Calculated properties

formula  symmetry  method  shear modulus [GPa]  Young's modulus [GPa]
MnFe5Si4  Cmcm  r2SCAN  78  202
Mg4Zn3O7  I4/mmm  r2SCAN  107  267
LiHCO3  P21/c  r²SCAN+rVV10  33  82
Mn2InSbO6  P1  r²SCAN+U  57  150
Tl2Ti2O7  Fd-3m  r²SCAN+rVV10  47  130
BaSr2AlO4F  I4/mcm  r2SCAN  61  153
CaRe8Ru47  P-6m2  r2SCAN  190  478
ZnGaPS  R3m  r²SCAN+rVV10  46  118
RaCoAl4  Pmma  r2SCAN  39  96
Ir2SnTe  Pmmn  r2SCAN  61  162
BeWN2  P63mc  r2SCAN  195  482
Ba3Si6O12N2  Cm  r2SCAN  45  116